* B-doped Si3Ge (P-4m2, 2.08% of Ge sites substituted, 2.5×10²⁰ cm⁻³), ordered alloy, periodic array of neutral dopants, at the undoped r2SCAN lattice, no spin-orbit coupling: TASK on r²SCAN geometries (remark: the same calculation in HSE06 missed its lab check) calculated hole-induced band gap change in the pristine host (jellium model, equal carrier density) 0.006 eV, optical effective mass m*_opt of the dopant-free host with as many holes and a uniform neutralizing background 0.287 mₑ, bare plasma frequency ωp of the pristine host at equal hole density in a uniform neutralising background 1.10 eV
* monoclinic HfO2, (C_O–Si_Hf) defect complex, charge -2, at a 4-fold site of O, C1 symmetry, local vibrational mode: the highest of 2, mainly a stretch of O-Si: RPBE at r²SCAN's lattice (remark: its lab check passed, but had no case like this) vibrational frequency in the harmonic approximation 881 cm^-1